Task: estimate the PBEsol ΔSCF on r2SCAN geometries result for a magnesium-for-aluminum substitution next to a silicon-for-aluminum substitution in w-AlN (charge 0, atom: N with 1 Si at 1.73 Å, 2 Al at 1.89 to 1.91 Å and 1 Mg at 2.07 Å, 1.7 Å from the defect) (remark: such values missed their lab check).
Answer: core-level N 1s binding-energy shift (relative to the perfect crystal) 0.16 eV

Task: estimate the PBEsol ΔSCF on r2SCAN+rVV10 geometries result for an N atom (bonded to H and 2 C, and to Zn of the surface; donating an H bond to O) of intact adsorbed HNMe2 on hydroxylated wurtzite ZnO(0001), with 5.6 bridging OH per nm² (coverage 0.92 per nm²) (remark: not checked against measurements; the slab has an unscreened polarization field; a bond of the surface opens).
Answer: core-level N 1s binding-energy shift (relative to N bonded to H and 2 C in gaseous HNMe2) -1.59 eV

Task: estimate the r2SCAN ΔSCF result for a boron-on-nitrogen antisite next to a magnesium-for-boron substitution in hexagonal BN (at the measured lattice, charge -1, atom: N with 2 B at 1.39 to 1.40 Å and 1 Mg at 1.93 Å, 1.6 Å from the defect) (remark: such values missed their lab check).
Answer: core-level N 1s binding-energy shift (relative to the perfect crystal) -2.89 eV, initial-state part of the N 1s shift (relative to the perfect crystal) -2.66 eV and final-state (screening) part of the N 1s shift (relative to the perfect crystal) -0.23 eV

Q: What does r2SCAN ΔSCF on r2SCAN+rVV10 geometries give for an N atom (bonded to 3 C, and to Hf of the surface) of intact adsorbed NMe3 on surface-fluorinated (-111)-oriented monoclinic HfO2 (fluorine areal density 18.3 nm⁻²) (adsorbed at an areal density of 0.76/nm²) (remark: not checked against measurements; the surface is metastable, as it has a lower form; a bond of the surface opens)?
A: The core-level N 1s binding-energy shift (relative to N bonded to 3 C in gaseous NMe3) is 1.92 eV, the initial-state part of the N 1s shift (relative to N bonded to 3 C in gaseous NMe3) is 3.51 eV and the final-state (screening) part of the N 1s shift (relative to N bonded to 3 C in gaseous NMe3) is -1.59 eV.

Q: What does r2SCAN ΔSCF on r2SCAN+rVV10 geometries give for an N atom (bonded to 2 H and C, and to Co of the surface) of intact adsorbed BuNH2 on bare Co(0001) (coverage 1.19 per nm²) (remark: not checked against measurements)?
A: The core-level N 1s binding-energy shift (relative to N bonded to 2 H and C in gaseous BuNH2, after adding the adsorbate-free surface's work function) is -0.12 eV, the initial-state part of the N 1s shift (relative to N bonded to 2 H and C in gaseous BuNH2, after adding the adsorbate-free surface's work function) is 2.85 eV and the final-state (screening) part of the N 1s shift (relative to N bonded to 2 H and C in gaseous BuNH2, after adding the adsorbate-free surface's work function) is -2.97 eV.

Task: estimate the HSE06 ΔSCF on r2SCAN+rVV10 geometries result for an N atom (bonded to 2 C, and to Ga of the surface) of intact adsorbed pyridine on clean In0.5Ga0.5As(110) (adsorbed at an areal density of 0.69/nm²) (remark: not checked against measurements; the alloy is an ordered stand-in; less sure, as electrons probably drifted into a level that the hole pulls down).
Answer: core-level N 1s binding-energy shift (relative to N bonded to 2 C in gaseous pyridine) 0.24 eV

Q: What does PBEsol ΔSCF on r2SCAN+rVV10 geometries give for an N atom (bonded to 2 C and Hf, and to Ti of the surface; N-C 1.47 Å, N-Hf 2.16 Å, N-surface Ti 2.29 Å) of intact adsorbed HfCp(NMe2)3 on bare TiN(100) (coverage 0.86 per nm²) (remark: not checked against measurements; the hole is probably overscreened in this small cell)?
A: The core-level N 1s binding-energy shift (relative to N bonded to 2 C and Hf in gaseous HfCp(NMe2)3, a mean over 3 such atoms, after adding the adsorbate-free surface's work function) is -0.60 eV.

Task: estimate the r2SCAN ΔSCF on HSE06 geometries result for an N atom (bonded to 1 H at 1.03 Å and 3 Si at 1.84 to 1.89 Å; 3.4 Å from the defect's centre; 1.4 Å into the amorphous Si3N4 from the interface) at interstitial H (charge +1; 0.4 Å into the amorphous Si3N4 from the interface) in a stack of Si3N4-on-silicon system with (001) substrate orientation (remark: atoms' shifts narrowly missed their lab check; one small model of the interface; a bond of the stack has broken).
Answer: core-level N 1s binding-energy shift (relative to the same atom without the defect) 2.25 eV

Task: estimate the PBEsol ΔSCF on r2SCAN+rVV10 geometries result for an N atom (bonded to 3 C, and to Ge of the surface) of intact adsorbed NMe3 on bare Ge(100), with buckled dimers (p(2×2)) (coverage 0.78 per nm²) (remark: not checked against measurements).
Answer: core-level N 1s binding-energy shift (relative to N bonded to 3 C in gaseous NMe3) 0.76 eV

Q: What does PBEsol ΔSCF on r2SCAN geometries give for N on O's site next to interstitial Cu in α-Al2O3 (space group R-3c) (charge 0, atom: N with 4 Al at 1.85 to 1.97 Å and 1 Cu at 1.92 Å, part of the defect) (remark: such values missed their lab check)?
A: The core-level N 1s binding-energy shift (relative to N on O's site at charge -1) is 1.16 eV.

Q: What does PBEsol ΔSCF on r2SCAN+rVV10 geometries give for an N atom (bonded to 2 C and Ti; one of 2 alike) of intact adsorbed Ti(NMe2)4 on hydroxyl-covered monoclinic ZrO2(-111) with a bridging OH density of 4.5 × 10¹⁴ cm⁻² (adsorbed at an areal density of 0.75/nm²) (remark: not checked against measurements; a bond of the surface opens)?
A: The core-level N 1s binding-energy shift (relative to N bonded to 2 C and Ti in gaseous Ti(NMe2)4) is -0.33 eV.

Q: What does PBEsol ΔSCF on r2SCAN+rVV10 geometries give for an N atom (in a molecule with no bond to the surface; bonded to 2 H and N; accepting an H bond from O) of intact adsorbed N2H4 on TMS-functionalized α-cristobalite SiO2(101) with 2.4 O-TMS and 2.4 OH per nm² (adsorbed at an areal density of 0.61/nm²) (remark: not checked against measurements; one of several forms of this termination)?
A: The core-level N 1s binding-energy shift (relative to N bonded to 2 H and N in gaseous N2H4) is -1.03 eV.

Task: estimate the HSE06 ΔSCF on r2SCAN+rVV10 geometries result for an N atom (bonded to H and 2 Si, and to La of the surface) of intact adsorbed SiMe3(NHSiMe3) on clean hexagonal La2O3(0001) (adsorbed at an areal density of 0.83/nm²) (remark: not checked against measurements; a little less sure, as it converged slowly).
Answer: core-level N 1s binding-energy shift (relative to N bonded to H and 2 Si in gaseous SiMe3(NHSiMe3)) -0.35 eV

Q: What does PBEsol ΔSCF on r2SCAN+rVV10 geometries give for an N atom (in C8H24N4Ta; bonded to 2 C and Ta; N-C 1.44 to 1.46 Å, N-Ta 2.04 Å) of reacted Ta(NMe2)5 (split into C8H24N4Ta (on Rh) and C2H6N (on Rh)) on pristine Rh(111) (adsorbed at an areal density of 1.01/nm²) (remark: not checked against measurements; other products may be lower)?
A: The core-level N 1s binding-energy shift (relative to N bonded to 2 C and Ta in gaseous Ta(NMe2)5, a mean over 5 such atoms, after adding the adsorbate-free surface's work function) is 0.31 eV.

Task: estimate the RPBE ΔSCF on r2SCAN+rVV10 geometries result for an N atom (bonded to 2 C and As; one of 2 alike) of intact adsorbed As(NMe2)3 on bare Cu(111) (coverage 1.14 per nm²) (remark: not checked against measurements; the hole is probably overscreened in this small cell).
Answer: core-level N 1s binding-energy shift (relative to N bonded to 2 C and As in gaseous As(NMe2)3, after adding the adsorbate-free surface's work function) -0.07 eV

Q: What does HSE06 ΔSCF on r2SCAN+rVV10 geometries give for an N atom (in C4H10N; bonded to 2 C, and to Si of the surface) of reacted Ta(NtBu)(NEt2)3 (split into C12H29N3Ta (on Si) and C4H10N (on Si)) on clean Si(100)-p(2×2) with buckled dimers (adsorbed at an areal density of 0.42/nm²) (remark: not checked against measurements; other products may be lower)?
A: The core-level N 1s binding-energy shift (relative to N bonded to 2 C and Ta in gaseous Ta(NtBu)(NEt2)3) is -0.18 eV.

Q: What does r2SCAN ΔSCF give for a magnesium-for-scandium substitution next to a nitrogen-for-oxygen substitution in C-type Sc2O3 (charge 0, on the Sc site with 6 O at 2.08 to 2.16 Å, atom: N with 1 O at 1.56 Å and 3 Sc at 2.04 to 2.24 Å, part of the defect) (remark: such values missed their lab check)?
A: The core-level N 1s binding-energy shift (relative to N on O's site at charge -1) is 2.86 eV, the initial-state part of the N 1s shift (relative to N on O's site at charge -1) is 2.53 eV and the final-state (screening) part of the N 1s shift (relative to N on O's site at charge -1) is 0.33 eV.

Q: What does HSE06 ΔSCF give for an N atom (bonded to 1 Si at 1.70 Å and 3 Ga at 2.03 to 2.08 Å; bonded to the added Si; 1.3 Å into the GaN from the interface at the Ga face (0001) of GaN) at a Ga dangling bond (backed by three N) with Si in place of the Ga (charge +2; 1.3 Å into the GaN from the interface at the Ga face (0001) of GaN) in a stack of SiO2 on the polar faces of GaN (remark: atoms' shifts narrowly missed their lab check; one small model of the interface)?
A: The core-level N 1s binding-energy shift (relative to the same atom without the defect) is 1.86 eV.

Task: estimate the PBEsol ΔSCF on r2SCAN+rVV10 geometries result for an N atom (bonded to 2 C and Hf) of intact adsorbed Hf(NEtMe)4 on pristine W(110) (adsorbed at an areal density of 0.67/nm²) (remark: not checked against measurements; the hole is probably overscreened in this small cell; a charge-transfer final state, so the main line may lie higher).
Answer: core-level N 1s binding-energy shift (relative to N bonded to 2 C and Hf in gaseous Hf(NEtMe)4, after adding the adsorbate-free surface's work function) 0.23 eV

Task: estimate the RPBE ΔSCF on r2SCAN+rVV10 geometries result for an N atom (bonded to H, C and Si) of intact adsorbed SiH2(NHtBu)2 on clean C54 TiSi2(001) surface (adsorbed at an areal density of 0.64/nm²) (remark: not checked against measurements; the thin slab distorts; the surface is metastable, as it has a lower form; at best metastable, as a reacted form is lower).
Answer: core-level N 1s binding-energy shift (relative to N bonded to H, C and Si in gaseous SiH2(NHtBu)2, after adding the adsorbate-free surface's work function) -1.25 eV

Task: estimate the r2SCAN ΔSCF on r2SCAN+rVV10 geometries result for an N atom (in H3N2; bonded to H and N, and to 2 Al of the surface) of the adsorbed product of the step N2H4 → NHNH2* + H* (N2H4 dissociates at a bond to H) on pristine Al(111) (adsorbed at an areal density of 0.91/nm²) (remark: not checked against measurements; the product may have lower forms).
Answer: core-level N 1s binding-energy shift (relative to N bonded to 2 H and N in gaseous N2H4, after adding the adsorbate-free surface's work function) -1.94 eV, initial-state part of the N 1s shift (relative to N bonded to 2 H and N in gaseous N2H4, after adding the adsorbate-free surface's work function) 2.04 eV and final-state (screening) part of the N 1s shift (relative to N bonded to 2 H and N in gaseous N2H4, after adding the adsorbate-free surface's work function) -3.98 eV

Task: estimate the PBEsol ΔSCF on HSE06 geometries result for an N atom (bonded to 1 Al at 1.83 Å and 3 Ga at 1.96 to 2.06 Å; 2.8 Å from the defect's centre; 1.2 Å into the Al0.25Ga0.75N from the interface at the metal face (0001) of Al0.25Ga0.75N) at a Ga dangling bond (backed by three N) with added F (charge 0; 0.2 Å into the Al0.25Ga0.75N from the interface at the metal face (0001) of Al0.25Ga0.75N) in a stack of SiO2/Al0.25Ga0.75N system (polar Al0.25Ga0.75N orientations) (remark: atoms' shifts narrowly missed their lab check; one small model of the interface).
Answer: core-level N 1s binding-energy shift (relative to the mean line inside the Al0.25Ga0.75N without the defect) 0.43 eV, initial-state part of the N 1s shift (relative to the mean line inside the Al0.25Ga0.75N without the defect) 0.45 eV and final-state (screening) part of the N 1s shift (relative to the mean line inside the Al0.25Ga0.75N without the defect) -0.02 eV

Q: What does r2SCAN ΔSCF give for an N atom (bonded to 5 Ti at 2.04 to 2.11 Å; 2.1 Å from the defect's centre; 2.2 Å into the electrode from the electrode's outer plane) at a Ti vacancy (in the electrode's outer plane) in a stack of sandwich of non-crystalline SiO2 between TiN(001) slabs (oxygen content raised by 1.7 atoms per nm²) (remark: atoms' shifts narrowly missed their lab check; one small model of the interface)?
A: The core-level N 1s binding-energy shift (relative to the same atom without the defect) is -0.73 eV.

Q: What does HSE06 ΔSCF on r2SCAN geometries give for a lanthanum-for-hafnium substitution next to a nitrogen-for-oxygen substitution in HfZrO4 (space group Pc) (polar orthorhombic phase, Hf and Zr in alternate (001) planes, charge +2, on the O site with 2 Hf at 2.12 to 2.24 Å and 2 Zr at 2.15 to 2.26 Å, atom: N with 2 O at 1.44 to 1.45 Å, 1 Hf at 2.13 Å, 1 Zr at 2.24 Å and 1 La at 2.77 Å, part of the defect) (remark: such values missed their lab check)?
A: The core-level N 1s binding-energy shift (relative to N on O's site at charge -1) is 6.30 eV.

Q: What does HSE06 ΔSCF give for an N atom (bonded to 1 Si at 1.79 Å and 3 Ga at 1.98 to 2.03 Å; bonded to the added Si; 1.5 Å into the GaN from the interface at the Ga face (0001) of GaN) at a Ga dangling bond (backed by three N) with Si in place of the Ga (charge +1; spin moment 1 μB; 1.0 Å into the GaN from the interface at the Ga face (0001) of GaN) in a stack of Al2SiO5 layer on the (0001) surface of GaN (remark: atoms' shifts narrowly missed their lab check; one small model of the interface; the mean of any spin-split line)?
A: The core-level N 1s binding-energy shift (relative to the mean line inside the GaN without the defect) is 1.15 eV.

Q: What does PBEsol ΔSCF on r2SCAN+rVV10 geometries give for an N atom (in C6H18N3Zr; bonded to 2 C and Zr; one of 3 alike) of reacted Zr(NMe2)4 (split into C6H18FN3Zr (with F from the slab, with no bond to the surface) and C2H6N (on Si)) on β-Si3N4(0001) surface with 6.0 F and 6.0 NH per nm² (adsorbed at an areal density of 0.67/nm²) (remark: not checked against measurements; other products may be lower)?
A: The core-level N 1s binding-energy shift (relative to N bonded to 2 C and Zr in gaseous Zr(NMe2)4) is 0.41 eV.

Task: estimate the PBEsol ΔSCF on HSE06 geometries result for an N atom (bonded to 3 Si at 1.71 to 2.06 Å; 3.2 Å from the defect's centre; 3.2 Å into the amorphous Si3N4 from the interface) at an O vacancy (charge -1; spin moment 1 μB; 0.3 Å into the amorphous Si3N4 from the interface) in a stack of SiO2 on Si3N4 (remark: atoms' shifts narrowly missed their lab check; one small model of the interface; the mean of any spin-split line; the carrier is trapped on other atoms nearby).
Answer: core-level N 1s binding-energy shift (relative to the mean line inside the amorphous Si3N4 without the defect) -1.03 eV

Task: estimate the r2SCAN ΔSCF on r2SCAN+rVV10 geometries result for an N atom (in C6H18N3Zr; bonded to 2 C and Zr, and to Ti of the surface; one of 2 alike) of the adsorbed product of the step O-H* + Zr(NMe2)4 → O-Zr(NMe2)3* + HNMe2 on hydroxylated anatase TiO2(001), with 4.7 terminal OH per nm² (coverage 0.78 per nm²) (remark: not checked against measurements; the real surface's full reconstruction is left out; the product may have lower forms).
Answer: core-level N 1s binding-energy shift (relative to N bonded to 2 C and Zr in gaseous Zr(NMe2)4) 0.60 eV, initial-state part of the N 1s shift (relative to N bonded to 2 C and Zr in gaseous Zr(NMe2)4) 1.98 eV and final-state (screening) part of the N 1s shift (relative to N bonded to 2 C and Zr in gaseous Zr(NMe2)4) -1.38 eV

Task: estimate the HSE06 ΔSCF result for an N atom (bonded to 1 Al at 1.90 Å and 3 Ga at 1.94 to 1.98 Å; 3.2 Å from the defect's centre; 1.0 Å into the Al0.25Ga0.75N from the interface at the Ga face (0001) of GaN) at an N vacancy (charge +1; 1.0 Å into the Al0.25Ga0.75N from the interface at the Ga face (0001) of GaN) in a stack of coherent epitaxial film of Al0.25Ga0.75N on the (0001) surface of GaN (remark: atoms' shifts narrowly missed their lab check; one small model of the interface; the alloy is an ordered stand-in).
Answer: core-level N 1s binding-energy shift (relative to the same atom without the defect) 0.41 eV

Q: What does PBEsol ΔSCF on r2SCAN+rVV10 geometries give for an N atom (bonded to H and 2 C, and to Ru of the surface) of intact adsorbed HNEtMe on pristine Ru(0001) (adsorbed at an areal density of 0.99/nm²) (remark: not checked against measurements)?
A: The core-level N 1s binding-energy shift (relative to N bonded to H and 2 C in gaseous HNEtMe, after adding the adsorbate-free surface's work function) is 0.20 eV.

Task: estimate the r2SCAN ΔSCF on r2SCAN+rVV10 geometries result for an N atom (in C6H18N3Ti; bonded to 2 C and Ti, and to Ga of the surface) of the adsorbed product of the step O-H* + Ti(NMe2)4 → O-Ti(NMe2)3* + HNMe2 on hydroxylated (010) surface of β-Ga2O3 with OH densities of 5.8 nm⁻² (terminal) and 5.8 nm⁻² (bridging) (adsorbed at an areal density of 0.73/nm²) (remark: not checked against measurements; the product may have lower forms).
Answer: core-level N 1s binding-energy shift (relative to N bonded to 2 C and Ti in gaseous Ti(NMe2)4) -0.02 eV, initial-state part of the N 1s shift (relative to N bonded to 2 C and Ti in gaseous Ti(NMe2)4) 0.94 eV and final-state (screening) part of the N 1s shift (relative to N bonded to 2 C and Ti in gaseous Ti(NMe2)4) -0.96 eV

Task: estimate the PBEsol ΔSCF on r2SCAN+rVV10 geometries result for an N atom (in C7H12NOZr; bonded to 2 C and Zr, and to Ga of the surface) of the adsorbed product of the step O-Zr(C5H5)(NMe2)2* + H2O → O-Zr(C5H5)(NMe2)(OH)* + HNMe2 (earlier: ZrCp(NMe2)3 binds at O-H and loses NMe2 as HNMe2) on amorphous InGaZnO4 with 6.9 OH groups/nm² (adsorbed at an areal density of 0.86/nm²) (remark: not checked against measurements; one small patch, and a learned potential made the glass; the surface is metastable, as it has a lower form; the product may have lower forms).
Answer: core-level N 1s binding-energy shift (relative to N bonded to 2 C and Zr in gaseous ZrCp(NMe2)3, a mean over 3 such atoms) 0.49 eV